AlAs, beryllium dopant on an aluminum site complexed with the arsenic vacancy, charge state 0 by r2SCAN (remark: such values missed their lab check; one k-point can split like atoms by about 0.3 eV) -> initial-state As 3d core-level binding-energy shift relative to the perfect crystal, averaged over 3 atoms 2.8 Å from the defect center -0.16 eV, initial-state As 3d core-level binding-energy shift relative to the perfect crystal, averaged over 6 atoms 4.2 Å from the defect center 0.09 eV
CuAu-I ordered InGaAs2 in P-4m2, tantalum dopant on a gallium site, net charge +2 e, In/Ga ordering on alternate (001) planes, unlike the near-random real alloy by r2SCAN (remark: such values missed their lab check; one k-point can split like atoms by about 0.3 eV) -> initial-state As 3d core-level binding-energy shift relative to the perfect crystal, averaged over 4 atoms 2.5 Å from the defect center 0.49 eV